Pt$_2$HfSi [Cmcm] by DFT (r2SCAN) => B$_0$ 223 GPa
Sr2MgAu2 [Immm] by DFT (r2SCAN) => interband ε$_2$ at 3 eV 4.1, interband ε$_2$ at 5 eV 3.7
Sr$_2$Pt$_2$Sn$_3$ [C2/m] by DFT (r2SCAN) => Drude plasma energy ħΩ_p 3.92 eV, √⟨v_F²⟩ 5.55 ×10⁵ m/s, λ × ρ$_0$ 19.5 ×10⁻¹⁶ Ω m², min. plasma freq. 3.30 eV, maximum plasma energy ħω_p 4.41 eV, product of bulk resistivity and mean free path (ρ$_{0λ}$) along the optimal axis 15.6 ×10⁻¹⁶ Ω m²
Na$_3$HoEr$_2$Te$_6$ [C2/m] by r²SCAN+rVV10 => V/N 30.6 A^3/atom
La4Cu3Sb8 [P-4m2] by r²SCAN+rVV10 => g(E$_F$) 0.33 per eV per atom
C6H10N4O [P-1] by r²SCAN+rVV10 => mean Bader charge on carbon atoms 0.67 e, mean Bader charge on hydrogen atoms 0.24 e, mean Bader charge on oxygen atoms -1.29 e, mean Bader charge on nitrogen atoms -1.29 e
SrCaMgIn [F$\bar{4}$3m] by DFT (r2SCAN) => reflectance (λ = 450 nm) 67 %, reflectance (λ = 550 nm) 65 %, reflectance (λ = 633 nm) 60 %, reflectance (λ = 650 nm) 59 %
SrLaAgS$_3$ [Pnma] by r²SCAN+rVV10 => energy above hull (E$_{hull}$) 70 meV atom⁻¹, cohesive energy of the solid 4.96 eV atom⁻¹, mass density 4.73 g/cm³
CoRuRh2 [P4/mmm] by DFT (r2SCAN) => average Bader volume of Co 10.6 Å³, average Bader volume of Ru 13.3 Å³, average Bader volume of Rh 14.3 Å³
Ca$_2$Rh$_4$GaAs$_3$ [P$\bar{4}$m2] by DFT (r2SCAN) => V/N 17.6 A^3/atom
Y$_3$Ni$_4$Al$_2$ [C2/m] by DFT (r2SCAN) => reflectance (λ = 450 nm) 51 %, reflectance (λ = 550 nm) 56 %, reflectance (λ = 633 nm) 57 %, reflectance (λ = 650 nm) 57 %
CaLaCrSnO6 [Pc] by r²SCAN+U => band gap pressure coefficient 19.6 meV/GPa, theoretical band-gap deformation potential dE_g/d ln V -3.48 eV, theoretical volume deformation potential of the minimum direct band gap -3.40 eV, normalized volume derivative of the magnetic moment, (V/M)(dM/dV) 0.14, modulus of hydrostatic compression 177 GPa